Simulation summary

PdCo (R-3m, rhombohedral) (at a pressure of 9 GPa) was studied in MACE-MPA-0 (machine-learned potential), where its cell volume per atom equals 12.9 Å^3/atom.

TiTa (P4/nmm, tetragonal) was studied in HSE06, where its calculated electronic band gap equals 0.00 eV.

Within LDA+U, C20H8I2Mn2O8S2 (P-1) (remark: doubtful) is found to have a hole eff. mass (directional harmonic avg.) of 3.621 m_e.

Within r2SCAN, GaAl4N2P3 (R3m) (-0.8% biaxial strain in the (10-10) plane) is found to have an E_strain of 1.557 meV atom⁻¹ and a mean biaxial stress (tension positive) of -1.869 GPa.

Nb2As2P (Cm, monoclinic) was studied in HSE06 (remark: doubtful: it includes the strain energy of another functional's geometry), where its ΔE_f equals -0.65 eV/atom.

FeSc2SrO6 (R-3, rhombohedral) was studied in HSE06, where its cell volume per atom equals 12.5 Å^3/atom.

Within PBEsol, Ga4SbAs3 (Cmc21) is found to have a relative energy E_rel (reference: P63mc ordering) of 2.446 meV atom⁻¹.

Os2Er (Fd-3m, cubic) was studied in PET-OMat-S (machine-learned potential), where its min. optical phonon freq. at Γ (imag. as negative) equals 46.43 cm^-1.

Ta3NbRu2 (P-1) was studied in MACE-MPA-0 (machine-learned potential), where its bulk modulus K equals 264 GPa.

Within r2SCAN+rVV10, Ti2Nb3Co5 (P4/mmm) is found to have a ΔE_f of -0.12 eV/atom.

Within PBEsol, VBaAsO6 (P312, trigonal) is found to have a cell volume per atom of 13.8 Å^3/atom.

Within HSE06, TaMnSe5 (P21/m) (+0.75% uniaxial strain along [010]) (remark: not the ground state) is found to have a near-Fermi-level density of states (DOS, window half-width ≈ 0.4 eV) of 0.174 states/eV per atom, an electron spin polarization in an energy window around E_F of 66.83 % and a largest local magnetic moment (spin contribution) of 4.078 Bohr magnetons.

Within r2SCAN+D3(BJ), Ag2TeCl6 (R3, rhombohedral) (R3 site ordering, fraction of unlike pairs = 33%) (remark: doubtful: a label or description may not fit the structure that was computed) is found to have a configurational energy relative to the ordered R-3 structure containing 67% unlike pairs of 45.06 meV atom⁻¹.

Within GAM, Ga2ZnCo9 (P4/mmm, tetragonal) (at a pressure of 8 GPa) is found to have a net magnetization of 1.12 μB per atom.

RuMoV6 (P4/mmm, tetragonal) was studied in SevenNet-0 (machine-learned potential), where its ΔE_f equals -0.22 eV/atom.

Within PET-OMat-S (machine-learned potential), Mn4GeTe5 (R-3m, rhombohedral) (remark: not the ground state; without LO-TO splitting) is found to have a highest phonon wavenumber at q = 0 (without LO–TO splitting) of 171 cm^-1.

Within PBEsol+DMFT, TiFe2Ag2Se6 (P-31m, trigonal) is found to have a calculated electronic band gap of 0.00 eV.

Within vdW-DF-C09, p-chloranil (C6Cl4O2) (at a pressure of 4.5 GPa) is found to have a hole eff. mass (directional harmonic avg.) of 1.317 m_e.

Within PET-OMAD-S (machine-learned potential), Sr8AgN4 (R-3m) is found to have a ΔE_f of -0.56 eV/atom.

Co3Ba2P3 (Immm, orthorhombic) (in the Ba2Pd3P3 lattice) was studied in PBEsol, where its net magnetization equals 0.13 μB per atom.

Co6VGe6 (P6/mmm, hexagonal) was studied in r2SCAN+rVV10 (remark: doubtful: it includes the strain energy of another functional's geometry), where its ΔE_f equals -0.09 eV/atom.

SnGa2ZnO6 (R3, rhombohedral) was studied in HSE06, where its strong-absorption edge at α = 10 × 10⁴ cm⁻¹ equals 5.217 eV, its reflectance (589 nm) equals 9.665 %, its refractive index n (λ = 589 nm) equals 1.902, its optical constant k at λ = 589 nm equals 0.000, its refractive index n (λ = 193 nm) equals 2.134 and its optical constant k at λ = 193 nm equals 0.276.

brookite (titania) (shear strain of +3.6% between the [001] and [100] directions) was studied in PBEsol, where its electron effective mass m* equals 1.45 m_e. Experiment gives unstrained TiO2 (anatase, I41/amd) an electron mass of 1 m_e (smallest effective mass, slightly oxygen-deficient).

Cu6IrNi (P4/mmm, tetragonal) (+1% (001) biaxial strain) was studied in PBEsol, where its cell volume per atom equals 11.7 Å^3/atom.

Within r2SCAN, In5CuPd4 (P3m1, trigonal) (-2% (0001) biaxial strain) is found to have a cell volume per atom of 18.4 Å^3/atom.

Zn2Ag3F7 (I4/mmm, tetragonal) (at a pressure of 16 GPa) was studied in optB88-vdW, where its electron effective mass m* equals 0.40 m_e.

Within PBEsol, ZrYSbO6 (P312, trigonal) (remark: without LO-TO splitting) is found to have a highest phonon wavenumber at q = 0 (without LO–TO splitting) of 652 cm^-1.

Mo2TiS6 (P-31m, trigonal) was studied in PET-OMat-S (machine-learned potential) (remark: doubtful: it includes the strain energy of another functional's geometry), where its ΔE_f equals -0.82 eV/atom.

Within MACE-MPA-0 (machine-learned potential), In2CuNi2 (P-3m1, trigonal) (-3% (0001) biaxial strain) is found to have an E_strain of 15.63 meV atom⁻¹ and a mean biaxial stress (tension positive) of -5.100 GPa.

InFe6Ge (P4/mmm, tetragonal) (shear strain of +1.5% between the [110] and [001] directions) was studied in r2SCAN, where its net magnetization equals 1.86 μB per atom.

FePt2Zn (Pmmm) (spins parallel) was studied in AM05, where its net magnetization equals 0.89 μB per atom.

Within rSCAN, W4Ta3 (R3m, rhombohedral) is found to have a near-Fermi-level density of states (DOS, window half-width ≈ 0.2 eV) of 0.577 states/eV per atom.